First-principles data

α-cristobalite SiO2(101) surface with 4.9 single silanol groups/nm², reaction O-ZrI3* + H2O → O-ZrI2(OH)* + HI (co-reactant's ligand exchange; following O-H* + ZrI4 → O-ZrI3* + HI; the grafted Zr is bonded to one O and one OH of the surface), 1.63 nm² cell by r2SCAN+rVV10 → slab HOMO energy vs. vacuum before reaction -6.88 eV, position of the initial slab's lowest empty electronic state relative to E_vac -3.87 eV, change in outward dipole moment per cell from the initial surface to the transition state -0.19 e Å